Simulation summary

Within harmonic transition-state theory on RPBE//rev-vdW-DF2, the reaction chd* → cyclo[CH2CHCHCHCHCH]* + H* on Ru(0001) precovered with 7.9 CO per nm² (1.02 nm² cell, chd: 1,3-cyclohexadiene) (remark: any barrier to entering the layer is left out; may be too fast, as any rise to the separated fragments isn't counted) is found to have a log10 of the reactive sticking coefficient at 300 °C, neglecting site blocking by the layer of -18.8.
the reaction HCOOH* → HCOO* + H* on Ir(111) precovered with 3.9 CO per nm² (1.03 nm² cell) was studied in harmonic transition-state theory on rev-vdW-DF2 (remark: this method missed its lab check on clean surfaces' barriers; any barrier to entering the layer is left out), where its log10 of the reactive sticking coefficient at 300 °C, neglecting site blocking by the layer equals -1.2.
the reaction (CH3)2NNH2* → N(CH3)2* + NH2* on Rh(111) precovered with 1.9 acac per nm² (1.57 nm² cell, acac: acetylacetonate) was studied in harmonic transition-state theory on rev-vdW-DF2 (remark: this method missed its lab check on clean surfaces' barriers; any barrier to entering the layer is left out; may be too fast, as any rise to the separated fragments isn't counted), where its log10 of the reactive sticking coefficient at 300 °C, neglecting site blocking by the layer equals 0.0.
MoO2I2* → MoO2I* + I* on Mo(321) already carrying 5.4 × 10¹⁴ Si adatoms/cm² (surface cell area 1.11 nm²) was studied in harmonic transition-state theory on optB88-vdW//rev-vdW-DF2 (remark: the same calculation in rev-vdW-DF2 missed its lab check on clean surfaces' barriers; may be too fast, as any rise to the separated fragments isn't counted), where its log10 of the reactive sticking probability at 300 °C equals 0.0.